Computed values

crystal  space group  system  method  remark  result
Ge  #227  compressed along the [111] axis, cell otherwise free to relax  HSE06 on r²SCAN geometries  not checked against measurements; a rough estimate, from a coarse k-mesh  theoretical compressive strength estimated at the r2SCAN peak-stress strain 24.9 GPa
clean Si(001)-2x1  -  reaction P (second layer) + Si (top layer) → P (top layer) + Si (second layer) (direct exchange between the top two layers; the two bonded atoms swap places directly, with no adatom or vacancy to help), in-plane supercell area 2.36 nm²  RPBE//r²SCAN+rVV10  not checked against measurements; a bare dimer is flat rather than buckled in some state; a structure isn't fully relaxed  energy of reaction -0.39 eV
gaseous IrF3Cl⁺  -  singlet, cation of: chlorotrifluoroiridium  ωB97X-D3(BJ)  a ground state's spin is unsure  Hirshfeld atomic charge of Ir 0.95 e; Hirshfeld charge on each F atom -0.04 e; Hirshfeld atomic charge of Cl 0.15 e
gaseous ZrF⁺  -  cation of: zirconium monofluoride  ωB97M-V//ωB97X-D3(BJ)  -  spin multiplicity of the ground state 3
gas-phase dissociative ionization e⁻ + SnMe3Ph → SnMe3⁺ + Ph + 2 e⁻  -  -  r²SCAN-D4//ωB97X-D3(BJ)  not checked against measurements  thermochemical threshold E_th(0 K) 9.50 eV
thermal ALD of CuAl2 on Al-terminated θ-CuAl2(001) from Cu(dmap)2, then Al(CH3)3, then H2  -  doses: 10 Pa for 2 s then 100 Pa for 10 s then 100 Pa for 10 s, with 5 s purges, dmap: 1-dimethylamino-2-propoxide  a mean-field microkinetic model on RPBE//rev-vdW-DF2 (worse than guessing on published processes)  this model missed its lab check; the precursor already loosens a ligand as it lands; the model has no sink for the precursor's carbon, so any that stays limits growth; saturation is unsure, as dense layers rebuild the surface; no growth of CuAl2, with solid Al2O3 favoured; that may be false, as this functional puts deposition too far uphill; the co-reactant alone keeps depositing its own metal; not yet steady  net growth per cycle (GPC) of Al at 300 °C 0.025 atoms/nm²; net growth per cycle (GPC) of Cu at 300 °C 0.051 atoms/nm²; net growth per cycle (GPC) of Al at 400 °C 0.16 atoms/nm²; net growth per cycle (GPC) of Cu at 400 °C 0.14 atoms/nm²
C  #227  substitutional Al dopant, net charge: +1, number of unpaired electrons: 2  r²SCAN + T-matrix  not checked against measurements; leaves out scattering by the defect's spin or reorientation; rough, as its spin state depends on the k-points; sensitive to a small gap between the defect's levels  phonon-scattering resonance frequency f_res 11 THz
CF on the bare NiAl(110) surface  -  adsorbed as the whole molecule, 1.08 per square nanometre  vdW-DF2  at best metastable, as a reacted form is lower in r2SCAN+rVV10  shortest C(adsorbate)-Ni(surface) bond length 1.97 Å
RuAl  Pm-3m  Zn migration by the vacancy mechanism, on Ru's site, paired with a vacancy of Ru, rich limits set by the pure elements or spontaneous vacancies, ignoring other compounds  optB86b-vdW on r²SCAN geometries  the same calculation in r2SCAN missed its lab check; an upper bound; diffusion in real samples may be far faster  activation energy of diffusion with equilibrium vacancies, Ru-rich 3.80 eV; activation energy of diffusion with equilibrium vacancies, Al-rich 2.54 eV
(0001) surface of 4H-polytype SiC after F displaces 12.2 OH per nm² from an adlayer of one OH on each top Si  -  0.98 nm² slab cell  HSE06//r²SCAN+rVV10  a rebuilt layer, which a real surface needn't reach; on the hexagonally stacked one of this polytype's two terraces; r2SCAN+rVV10 missed its lab check on level shifts; the starting surface has a lower form  shift of the vacuum level from the unmodified surface, relative to the potential deep in the slab 2.65 eV
ruthenium on the Sc sublattice at the Σ5 (310)[001] symmetric tilt grain boundary in L1₂-ordered Al₃Sc  -  segregant areal density 0.95 nm^-2  r²SCAN  -  smallest distance between an ruthenium atom and any aluminum atom 2.41 Å; smallest distance between an ruthenium atom and any scandium atom 2.62 Å; change in grain boundary normal expansion with respect to the clean boundary -0.03 Å
non-crystalline SiO₂ with 4.1 surface OH groups per square nanometer  -  reaction O-H* + Ir(acac)3 → O-Ir(acac)2* + Hacac (Ir(acac)3 = tris(acetylacetonato)iridium) at a full inhibitor layer of (dimethylamino)trimethylsilane (bound by SiMe3(NMe2) + H* → SiC3H9* + C2H7N; 2.8 per nm²), in-plane cell area 1.45 nm²  ωB97M-V//r²SCAN+rVV10  not checked against measurements; from a constrained structure, not a true saddle; one patch of a glass that a learned potential made; the slab has a lower form  energy of the transition state with respect to the separated reactants 3.23 eV
BH* on Rh(211)  -  slab cell with a surface area of 1.07 nm²  optB88-vdW//rev-vdW-DF2  -  E_f per adsorbate at 0.9 nm⁻² (average, referenced to BH₃(g) and H₂(g)) -2.13 eV; E_f per adsorbate at 3.7 nm⁻² (average, referenced to BH₃(g) and H₂(g)) -2.08 eV; E_f per adsorbate at 5.6 nm⁻² (average, referenced to BH₃(g) and H₂(g)) -2.04 eV; E_f per adsorbate at 11.2 nm⁻² (average, referenced to BH₃(g) and H₂(g)) -1.87 eV; E_f per adsorbate at 16.9 nm⁻² (average, referenced to BH₃(g) and H₂(g)) -1.70 eV; E_f per adsorbate at 18.7 nm⁻² (average, referenced to BH₃(g) and H₂(g)) -1.61 eV
clean Cu(111)  -  reaction SiMe3(NHSiMe3) → C6H18NSi2* + H* (by C-H scission; SiMe3(NHSiMe3) = hexamethyldisilazane), in-plane cell area 0.88 nm²  optB88-vdW//r²SCAN+rVV10  not checked against measurements  reaction energy with the products still adsorbed, referenced to the separated reactants -0.12 eV
Si(100)-(2×1):Cl with one Cl on each dimer atom  -  etch step (*Si)2(*SiCl)GeCl + Cl2(g) → (*Si)2GeCl2 + *SiCl2 (Cl2 breaking the Ge-Si dimer bond; Ge in place of the reacting Si atom), 1.18 nm² slab cell  r²SCAN+rVV10  this method missed its lab check on barriers; a lower path may exist; its electronic state is in doubt  activation barrier relative to the adsorbed state 1.30 eV; E_TS − E_separated reactants 1.13 eV; activation energy of the reverse reaction 2.48 eV; overall barrier height, max(E_j − E_i) for state j after state i 1.30 eV
CH₃C(O)CC(CH₃)O(ads) → CH₃CCC(CH₃)O(ads) + O(ads) on RhAl(110) with mixed Al/Rh termination  -  -  r²SCAN+rVV10//rev-vdW-DF2  the same calculation in rev-vdW-DF2 missed its lab check  transition-state energy relative to the adsorbed reactant 0.76 eV
P21/m AuAl(010) with one adsorbed O atom per cell  -  160 Å² surface cell, cell with β = 92°  r²SCAN  -  mean Al-O bond length between added atoms and substrate 1.74 Å
gas-phase dissociative ionization e⁻ + CuMe2 → CuMe⁺ + CH3 + 2 e⁻  -  -  ωB97M-V//ωB97X-D3(BJ)  not checked against measurements; the double hybrid and the other functionals disagree  thermochemical threshold E_th(0 K) 9.79 eV
non-crystalline HfO₂ carrying 6.7 OH per nm² of surface  -  Zr atom (bonded to 3 N and 5 C, and to O of the surface) of intact adsorbed ZrCp(NMe2)3, at a coverage of 0.84/nm²  HSE06 ΔSCF on r²SCAN+rVV10 geometries  not checked against measurements; one small patch, and a learned potential made the glass; a bond of the surface opens; less sure for a transition metal in a compound  core-level Zr 3d5/2 binding-energy shift (relative to Zr bonded to 3 N and 5 C in gaseous ZrCp(NMe2)3) -0.10 eV
Ag–La pair (neutral atoms, isolated)  -  lowest electronic state found, relative to the separated-atom limit  scalar-relativistic Hartree-Fock  not checked against measurements  potential energy of interaction with the atoms 2.4 Å apart 1.290 eV
the reaction CH3CCH* → CH2CCH* + H* on Si-terminated PtSi(011) (axes b < a < c)  -  -  harmonic transition-state theory on optB88-vdW//rev-vdW-DF2  the same calculation in rev-vdW-DF2 missed its lab check on barriers; no saddle, as the path falls straight to the products  log10 of the forward rate constant in s⁻¹ at 200 °C -0.8; log10 of the forward rate constant in s⁻¹ at 300 °C 1.6; log10 of the forward rate constant in s⁻¹ at 400 °C 3.4; log10 of the reverse rate coefficient in s⁻¹ per surface site at 300 °C, for unit coverages of the reacting species 4.7; log10 of the reaction probability per incident gas molecule at 300 °C 0.0
(0001) surface of β-Si₃N₄ terminated by NH₂ (6.0 nm⁻²) and NH (6.0 nm⁻²)  -  etch step (*N)2(*NH)SiF + NH3(g) → (*N)2SiF(NH2)···*NH2 (NH3 adding across the Si-N back bond (to *NH)), A_cell = 1.50 nm²  HSE06-D3(BJ)//r²SCAN+rVV10  not checked against measurements  reactant adsorption energy (negative if bound) -0.33 eV; relative energy of the product (separated reactants = 0) 1.35 eV
ZnGaInO₄  #10  O vacancy neighboring a N atom occupying an O lattice site, +1 charge state, Ga and Zn arranged in ordered rows, O site with distances O–Ga 1.88–2.15 Å (×2) and O–Zn 1.97 Å (×2)  r²SCAN  -  atoms-in-molecules (AIM) charge of one oxygen atom 3.1 Å from the defect's center -1.30 e; atoms-in-molecules (AIM) charge of one oxygen atom 3.5 Å from the defect's center -1.31 e; 2-atom average of the O net atomic charge (Bader) at 3.9 Å from the defect center -1.27 e; atoms-in-molecules (AIM) charge of one oxygen atom 4.3 Å from the defect's center -1.28 e
the aqueous conversion of [Cu(OH)3(H2O)] (square planar, singlet) to [Cu(OH)3(H2O)2] (square pyramidal, singlet)  -  balanced by liquid water  r²SCAN-D4/SMD//B3LYP-D4 with no outer waters  not checked against measurements  ΔG⦵ at 25 °C 2.5 kJ/mol
reaction AlH(iPr-amd)* → AlH* + iPr-amd* on Co(0001)  -  iPr-amd: N,N'-diisopropylacetamidinate  optB88-vdW//rev-vdW-DF2  this method puts whole depositions too far uphill  ΔE_rxn (species adsorbed separately) -0.11 eV
reaction [Zn(H₂PO₄)(H₂O)₅]⁺(aq) ⇌ [Zn(HPO₄)(H₂O)₅](aq) + H⁺(aq)  -  ligand, in any protonation state: phosphate  ωB97M-V/SMD//B3LYP-D4 with 12 explicit outer waters plus a DLPNO-CCSD(T) correction found without them  the same calculation in ωB97M-V/SMD missed its lab check; the method's mean absolute error on like measurements is 1.9 log units  −log₁₀ K_a (T = 25 °C) 2.3
gas-phase reaction SiF3CH3 → CH3F + SiF2  -  -  CCSD(T)//PBE0-D3(BJ)  not checked against measurements  Δ_rH(298 K) 407.5 kJ/mol
clean Ru(0001)  -  Cl atom (in Cl3Si; bonded to Si) of reacted SiCl4 (split into Cl3Si (on Ru) and Cl (on Ru)), at a coverage of 0.99/nm²  r²SCAN ΔSCF on r²SCAN+rVV10 geometries  not checked against measurements; other products may be lower  chemical shift of the chlorine 2p3/2 binding energy relative to chlorine bonded to silicon in SiCl₄ vapour, corrected by adding the work function of the adsorbate-free surface -2.58 eV; initial-state Cl 2p3/2 chemical shift referenced to Si-bonded Cl in the free SiCl₄ molecule, after adding the surface's pre-adsorption work function -0.31 eV; final-state relaxation contribution to the Cl 2p3/2 chemical shift from chlorine bonded to silicon in the free SiCl₄ molecule, vacuum-referenced by adding the adsorbate-free surface's work function -2.27 eV
the gas-phase dissociative ionization e⁻ + BCl2(OH) → BCl2⁺ + OH + 2 e⁻  -  -  PBE0-D3(BJ)//ωB97X-D3(BJ)  not checked against measurements  thermochemical threshold E_th(0 K) 13.57 eV
amorphous In-Ga-Zn oxide (In:Ga:Zn = 4:2:3)  -  O atom (bonded to 2 In and 2 Zn; 2.94 Å from the defect) at interstitial H (charge -1; as a hydroxyl; nearest metals In at 2.4 Å, In at 2.5 Å, Ga at 2.9 Å, Ga at 2.9 Å and In at 3.1 Å)  LAK on r²SCAN geometries  such values missed their lab check; a learned potential made the glass; it may ionize in a larger cell; metals trap two of the electrons, and in HSE06 such forms are almost never as stable as charge +1; includes a lasting rearrangement of the glass; the sign means little, as η is near 1  ¹⁷O C_Q 1.61 MHz
bare W(110)  -  tetrakis(ethylmethylamido)hafnium adsorbed on a full inhibitor layer of butanethiol (bound by BuSH → C4H9* + S* + ½ H2; 2.7 per nm²), 1.48 nm² cell  transition-state theory on rev-vdW-DF2//r²SCAN+rVV10  not checked against measurements; its electronic state is in doubt; with estimated vibrations  E_a(molecular desorption, 250 °C) in the Arrhenius rate law 0.86 eV; log10 k_des (k_des in s⁻¹) for desorption of the intact molecule at 150 °C 10.2; log10 k_des (k_des in s⁻¹) for desorption of the intact molecule at 250 °C 12.2
aqueous cleavage of the Si-N bond of SiH(NH2)2-NHSiH3 (a cluster model of hydrogen-rich nitride or polysilazane) by F⁻  -  with 3 extra explicit water molecules and 1 M etchant, via an associative route  B3LYP-D4/C-PCM  this method missed its lab check; ωB97M-V's Si-N barriers are far below those from measured etch rates  Gibbs free energy increase at 25 °C between the two points that define the ωB97M-V barrier 80.6 kJ/mol